Computed values

[r²SCAN+D3(BJ)] monoclinic TiZrI4 in No. 8, 2D sheet, 2L: calculated smallest direct gap = 0.342 eV